First-principles data

According to harmonic transition-state theory on optB88-vdW//rev-vdW-DF2, the dissociation of adsorbed CH₃CH₂I into CH₃CHI* and H* on Ru(0001) bearing 1.3 hexafluoroacetylacetonate per nm² (1.59 nm² cell, hfac: hexafluoroacetylacetonate) (remark: the same calculation in rev-vdW-DF2 missed its lab check on clean surfaces' barriers; only an estimate, as no saddle converged; further bonds break past the saddle) has a lg(k_fwd/s⁻¹) at 200 °C of 6.6, a lg(k_fwd/s⁻¹) at 300 °C of 7.6, a lg(k_fwd/s⁻¹) at 400 °C of 8.3 and a log10 of the site-normalized backward rate constant in s⁻¹ at unit coverages, 300 °C of 6.4.

According to harmonic transition-state theory on rev-vdW-DF2, the reaction CH3CO* → CH3* + CO* on Rh(100) (remark: this method missed its lab check on barriers) has a lg(k_fwd/s⁻¹) at 200 °C of 2.4, a lg(k_fwd/s⁻¹) at 300 °C of 4.4, a lg(k_fwd/s⁻¹) at 400 °C of 5.7 and a log10 of the site-normalized backward rate constant in s⁻¹ at unit coverages, 300 °C of 0.8.

According to harmonic transition-state theory on rev-vdW-DF2, MoO–acac bond cleavage in MoO(acac)*, leaving MoO* and acac*, on Mo(321) (acac: acetylacetonate) (remark: this method missed its lab check on barriers) has a lg(k_fwd/s⁻¹) at 200 °C of 6.0, a lg(k_fwd/s⁻¹) at 300 °C of 7.3, a lg(k_fwd/s⁻¹) at 400 °C of 8.2 and a log10 of the site-normalized backward rate constant in s⁻¹ at unit coverages, 300 °C of 9.0.

At the harmonic transition-state theory on optB88-vdW//rev-vdW-DF2 level, cyclo[CH(O)CHCHCHCH]_ad + O_ad → cyclo[CCHCH(O)CHCH]_ad + OH_ad on the (100) surface of Ir (remark: the same calculation in rev-vdW-DF2 missed its lab check on barriers; the barrier may be too low, as DFT didn't follow the whole path) shows a log10 of the forward reaction rate per site in s⁻¹ at unit coverages and 200 °C of 0.3, a log10 of the forward reaction rate per site in s⁻¹ at unit coverages and 300 °C of 2.4, a log10 of the forward reaction rate per site in s⁻¹ at unit coverages and 400 °C of 4.0 and a log10 of the site-normalized backward rate constant in s⁻¹ at unit coverages, 300 °C of 5.2.